With PET-OMat-S (machine-learned potential), we obtain for a CoCu(100) slab in C2/m (film 16.5 angstroms in thickness) a specific surface energy of 1.63 J/m2.
Calculations on a hcp aluminium(11-20) slab in P6_3/mmc (film 5.7 angstroms in thickness) with PBEsol (remark: doubtful: it includes the strain energy of another functional's geometry) yield a specific surface energy of 1.06 J/m2. As measured, Al (fcc, Fm-3m) has a mean surface energy of 1.14 J/m².
Calculations on a TiCoSi(100) slab in Pnma (film 12.1 angstroms in thickness) with r2SCAN (remark: doubtful: it includes the strain energy of another functional's geometry) yield a specific surface energy of 2.84 J/m2.
Calculations on an ordered Hf0.5Ti0.5O2(100) slab in C2/m (film 5.0 angstroms in thickness) with PBEsol yield a specific surface energy of 1.11 J/m2.